GaN (gallium nitride), point defect H(i), charge 0, spin 1/2, about C3v symmetry, nucleus: Ga with 4 N at 1.95 Å, 3.97 Å from the atom with the most spin, mean of 3 alike by PBEsol on HSE06 geometries (remark: this charge is never the stable one) -> quadrupole coupling eQVzz/h of ⁶⁹Ga 1.64 MHz, net spin on the atom (in its Voronoi cell) 0.003 electrons